When InP (F-43m) with Ti on 3.12% of the In sites (6.1×10²⁰ cm⁻³) (periodic array of neutral dopants, at the undoped r2SCAN+rVV10 lattice, site symmetry -42m, no spin-orbit coupling) is calculated with TASK on r²SCAN geometries (remark: not checked against measurements; another form is close in energy, and other methods may prefer it), the calculated mean energy of the second-lowest majority-spin Ti d level in the gap above the valence band edge is 1.52 eV, the calculated bottom of the second-lowest majority-spin Ti d level in the gap (above the valence band edge) is 1.48 eV, the calculated top of the second-lowest majority-spin Ti d level in the gap (above the valence band edge) is 1.55 eV, the occupation of the second-lowest majority-spin Ti d level in the band gap is 0.0 % and the share on Ti of the second-lowest majority-spin Ti d level in the gap is 79 %.